DFT results

Crystal	Symmetry	Case	Theory	Remark	Result
rhombohedral Rb2CaSe2O8	R-3m	-	SevenNet-l3i5 (machine-learned potential)	without LO-TO splitting	highest zone-center phonon 890 cm-1
trigonal CsInCdCl6	P312	on the lattice of CsGaCdCl6	DFT (r2SCAN)	-	elastic constant C33 26.36 GPa; elastic constant C44 8.25 GPa; Poisson's ratio (Hill average) 0.374; longitudinal speed of sound in a polycrystal 3.145 km/s; transverse speed of sound in a polycrystal 1.411 km/s; elastic Debye temperature 149.1 K